Computed values

bare WC(0001), ending in W, reaction Mo(CO)6 → MoC4O4* + CO* + CO*, 0.88 nm² cell, gas at 10 Pa; transition-state theory on r2SCAN+rVV10 (remark: this method missed its lab check on sticking probabilities; a higher saddle may lie on the way; an upper limit; no saddle was found); log10 of the reaction probability per collision (250 °C) 0.0
a-HfO₂ (6.7 OH/nm²), reaction [C5H9O2]* + HfCl4 → Cl* + [C5H9O2]HfCl3* at a full inhibitor layer of pivalic acid (bound by tBuCOOH + OH* → C5H9O2* + H2O; 3.3 per nm²), less one molecule per cell,, 1.19 nm² surface unit cell; rev-vdW-DF2//r2SCAN+rVV10 (remark: not checked against measurements; in the adsorbed product the ligand only bridges to the surface; one patch of a glass that a learned potential made); reaction energy (from the separated reactants to the adsorbed products) -1.91 eV
bare W(110), reaction Mo(CO)6 → Mo(CO)5* + CO* at a full inhibitor layer of (dimethylamino)dimethyl(octyl)silane (bound by SiMe2(nOct)(NMe2) → SiC11H26N* + CH3*; 1.3 per nm²), 1.48 nm² cell; optB88-vdW//r2SCAN+rVV10 (remark: not checked against measurements; the inhibitors move aside, over an unknown barrier); reaction energy (from the separated reactants to the adsorbed products) -2.86 eV
clean ruthenium (0001) surface, reaction Ru(tmm)(CO)3 → Ru(tmm)(CO)2* + CO* (Ru(tmm)(CO)3 = tricarbonyl(trimethylenemethane)ruthenium) at a full inhibitor layer of butyl(dimethylamino)dimethylsilane (bound by SiMe2(nBu)(NMe2) → SiC8H20N* + ½ H2; 1.9 per nm²), supercell area 1.57 nm², p_gas = 10 Pa; transition-state theory on optB88-vdW//r2SCAN+rVV10 (remark: not checked against measurements; from a constrained structure, not a true saddle; the inhibitors move aside, over an unknown barrier; the rate leaves out the wait in a deeper state, so may be far too fast; the top may be a constrained point on the way into the layer; with estimated vibrations); log10 of the net rate per site in s⁻¹, ignoring competing reactions (150 °C) 1.3; log10 of the net rate per site in s⁻¹, ignoring competing reactions (250 °C) 0.7; log10 of the net rate per site in s⁻¹, ignoring competing reactions (350 °C) 0.4
distorted bare cubic TaN(100) surface, reaction MoCl5 → MoCl4* + Cl* at a full inhibitor layer of butylphosphonic acid (bound by BuPO3H2 → PC4H10O3* + ½ H2; 5.2 per nm²), less one molecule per cell,, supercell area 1.54 nm², p_gas = 10 Pa; transition-state theory on rev-vdW-DF2//r2SCAN+rVV10 (remark: not checked against measurements; each molecule is taken to wait as the bound ion; from a constrained structure, not a true saddle; the ideal slab's distortion is peculiar to this cell; the reference layer relaxed to a lower form; the top may be a constrained point on the way into the layer; with estimated vibrations); log10 of the reverse rate constant in s⁻¹ (400 °C) 3.9
OH-terminated disordered RuO₂ layer on Ru(0001) at 3.8 OH/nm², modelling native ruthenium oxide, reaction AlMe3 → AlMe2* + Me* (AlMe3 = trimethylaluminium), supercell area 1.57 nm², p_gas = 10 Pa; transition-state theory on rev-vdW-DF2//r2SCAN+rVV10 (remark: this method missed its lab check on sticking probabilities; a lower, reacted state exists; includes a change of the surface's moments; includes a rearrangement of the surface; its electronic state is in doubt; no saddle was found; one patch of a glass that a learned potential made); log10 of the forward rate per site in s⁻¹, ignoring the reverse reaction (250 °C) 4.4
bare TiN(100), reaction Hf(OtBu)4 → C16H35HfO4* + H* (by C-H scission, with the H going to the surface's N; Hf(OtBu)4 = tetrakis(tert-butoxo)hafnium), 1.78 nm² cell, gas at 10 Pa; transition-state theory on optB88-vdW//r2SCAN+rVV10 (remark: r2SCAN+rVV10 missed its lab check on sticking probabilities; the product can fall back, so it assumes a further step that takes 1 s; the product is barely a minimum); log10 of the net rate per site in s⁻¹, ignoring competing reactions (150 °C) -15.9; log10 of the net rate per site in s⁻¹, ignoring competing reactions (250 °C) -13.0; log10 of the net rate per site in s⁻¹, ignoring competing reactions (350 °C) -11.0; log10 of the net rate per site in s⁻¹, ignoring competing reactions (450 °C) -9.5
a-Si₃N₄ with 4.3 NH₂/nm² and 4.3 NH/nm², reaction [C6H5O]* + Hf(NMe2)4 → NMe2* + [C6H5O]Hf(NMe2)3 (Hf(NMe2)4 = tetrakis(dimethylamido)hafnium) at a full inhibitor layer of phenol (bound by phenol → C6H5O* + H*; 1.7 per nm²), 1.16 nm² surface unit cell; rev-vdW-DF2//r2SCAN+rVV10 (remark: not checked against measurements; from a constrained structure, not a true saddle; its edge-sharing tetrahedra may be unusually reactive; one patch of a glass that a learned potential made; the slab has a lower form); transition-state energy (relative to the separated reactants) 1.03 eV; activation barrier (from the adsorbed state) 2.01 eV
model native oxide of Mo: a-MoO₃, 4.1 OH nm⁻², reaction [C2H5O]* + HfCl4 → Cl* + [C2H5O]HfCl3 at a full inhibitor layer of ethanol (bound by EtOH + OH* → C2H5O* + H2O; 3.4 per nm²), less one molecule per cell,, 1.46 nm² surface unit cell; ωB97M-V//r2SCAN+rVV10 (remark: not checked against measurements; in the adsorbed product the ligand only bridges to the surface; one patch of a glass that a learned potential made; other bonds change too); reaction energy (from the separated reactants to the adsorbed products) -1.88 eV
a-SiO₂ (4.1 OH/nm²), dicarbonyl(cyclopentadienyl)cobalt adsorbed on a full inhibitor layer of bis(dimethylamino)dimethylsilane (bound by SiMe2(NMe2)2 + H* → SiC4H12N* + C2H7N; 2.1 per nm²), 1.45 nm² surface unit cell; transition-state theory on optB88-vdW//r2SCAN+rVV10 (remark: not checked against measurements; one patch of a glass that a learned potential made; the slab has a lower form; with estimated vibrations); Arrhenius activation energy of molecular desorption (250 °C) 0.74 eV; log10 of the rate constant of molecular desorption in s⁻¹ (150 °C) 8.4; log10 of the rate constant of molecular desorption in s⁻¹ (250 °C) 10.1; log10 of the rate constant of molecular desorption in s⁻¹ (350 °C) 11.2
TiN(111), with a full layer of O in the places of the next N, and H on one O in three versus amorphous SiO2 with 4.1 OH per nm², initial uptake of tetraisopropoxohafnium with no inhibitor, precursor at 10 Pa; transition-state theory on r2SCAN+rVV10 (no better than guessing on published processes) (remark: this method missed its lab check on sticking probabilities; first steps on ideal surfaces, not a film's selectivity; one patch of a glass that a learned potential made; the slab has a lower form; this approach missed its lab check on selectivity; uptake on oxidised TiN may be too high); log10 of the uptake rate on oxidised TiN over that on SiO2 (150 °C) 0.0; log10 of the uptake rate on oxidised TiN over that on SiO2 (250 °C) 0.0; log10 of the uptake rate on oxidised TiN over that on SiO2 (350 °C) 0.0
clean molybdenum (110) surface, reaction MoF6 → MoF5* + F* at a full inhibitor layer of pyridine (bound by pyridine → C5H4N* + ½ H2; 4.6 per nm²), supercell area 1.54 nm², p_gas = 10 Pa; transition-state theory on r2SCAN+rVV10 (remark: not checked against measurements; each molecule is taken to wait as the bound ion; from a constrained structure, not a true saddle; the adsorbed precursor is ionized, so this holds only at about one per cell; the product can fall back, so it assumes a further step that takes 1 s; the top may be a constrained point on the way into the layer; with estimated vibrations); log10 of the net rate per site in s⁻¹, ignoring competing reactions (250 °C) -7.1; log10 of the net rate per site in s⁻¹, ignoring competing reactions (400 °C) -5.7; log10 of the net rate per site in s⁻¹, ignoring competing reactions (550 °C) -4.8
amorphous WO3 with 4.1 OH per nm² (a model of tungsten's native oxide), carrying the product of O-H* + Ru(cymene)(chd) → O-Ru(chd)(cymene·H)*, reaction Ru(chd)(cymene·H)* + H2 → Ru(cymene·H)(H2)* + chd, 1.46 nm² cell, gas at 10 Pa; transition-state theory on HSE06-D3(BJ)//r2SCAN+rVV10 (remark: not checked against measurements; a higher saddle may lie on the way; a lower path may exist; an unconfirmed saddle; from a constrained structure, not a true saddle; one patch of a glass that a learned potential made; with estimated vibrations); log10 of the rate constant of the reaction from the adsorbed state in s⁻¹ (250 °C) 1.1
amorphous Al2O3 with 7.2 OH per nm², reaction O-H* + SiH2Cl2 → O-SiH2Cl* + HCl, 1.11 nm² cell, gas at 10 Pa; transition-state theory on ωB97M-V//r2SCAN+rVV10 (remark: r2SCAN+rVV10 missed its lab check on sticking probabilities; a lower path may exist; an adduct forms first, over the path's highest saddle; one patch of a glass that a learned potential made; other bonds change too; the saddle covers only part of the step; the slab has a lower form); log10 of the reaction probability per collision (250 °C) -1.2
hydroxylated wurtzite ZnO(0001), with 5.6 bridging OH per nm², tricarbonyl(2,3-dimethylbutadiene)ruthenium adsorbed, 1.08 nm² cell; HSE06-D3(BJ)//r2SCAN+rVV10 (remark: not checked against measurements; a lower, reacted state exists; the polar slab has an unscreened field); molecular adsorption energy (negative if bound) -0.87 eV
wurtzite CoO(0001) with 5.7 bridging OH per nm² (a model of native cobalt oxide), tetrakis(dimethylamido)hafnium adsorbed on a full inhibitor layer of bis(dimethylamino)dimethylsilane (bound by SiMe2(NMe2)2 + H* → SiC4H12N* + C2H7N; 2.8 per nm²), less one molecule per cell,, 1.40 nm² surface unit cell; transition-state theory on optB88-vdW//r2SCAN+rVV10 (remark: not checked against measurements; this method nearly closes the oxide's gap; with estimated vibrations); Arrhenius activation energy of molecular desorption (250 °C) 0.96 eV; log10 of the rate constant of molecular desorption in s⁻¹ (150 °C) 7.7; log10 of the rate constant of molecular desorption in s⁻¹ (250 °C) 9.9; log10 of the rate constant of molecular desorption in s⁻¹ (350 °C) 11.4
amorphous Ta2O5 with 4.7 OH per nm², carrying the product of O-H* + Ru(dmpd)2 → O-Ru(dmpd)* + Hdmpd, H2 adsorbed, 1.27 nm² cell; ωB97M-V//r2SCAN+rVV10 (remark: not checked against measurements; one patch of a glass that a learned potential made; the precursor's own reaction is doubtful; the reference surface relaxed to a lower form; the slab has a lower form); molecular adsorption energy (negative if bound) -0.48 eV
clean copper (111) surface, reaction [CHO2]* + Ru(tmm)(CO)3 → [CHO2]Ru(tmm)(CO)2* + CO (Ru(tmm)(CO)3 = tricarbonyl(trimethylenemethane)ruthenium) at a full inhibitor layer of HCOOH (bound by HCOOH → CHO2* + ½ H2; 6.7 per nm²), supercell area 1.48 nm², p_gas = 10 Pa; transition-state theory on optB88-vdW//r2SCAN+rVV10 (remark: not checked against measurements; an unconfirmed saddle; with estimated vibrations); log10 of the net rate per site in s⁻¹, ignoring competing reactions (150 °C) -13.8; log10 of the net rate per site in s⁻¹, ignoring competing reactions (250 °C) -11.4; log10 of the net rate per site in s⁻¹, ignoring competing reactions (350 °C) -9.7
Si0.5Ge0.5(100)-(2×1), with one H on each dimer atom, reaction Ge-H* + SiH3Cl → Ge-SiH3* + HCl, 1.22 nm² cell, gas at 10 Pa; transition-state theory on HSE06-D3(BJ)//r2SCAN+rVV10 (remark: r2SCAN+rVV10 missed its lab check on sticking probabilities; one random arrangement of the alloy; with estimated vibrations); log10 of the rate constant of the reaction from the adsorbed state in s⁻¹ (250 °C) -3.6